First-principles data

Au$_2$SrO$_2$ (I4$_1$/amd); DFT (PBE); calculated band gap 1.63 eV
N2S3Cl (P-1); hybrid DFT (HSE06); calculated band gap 1.72 eV
LiSiAsTe (Pca21); r2SCAN+rVV10; calculated band gap 1.61 eV
AlNiO$_3$ (R3); hybrid DFT (HSE06); calculated band gap 1.83 eV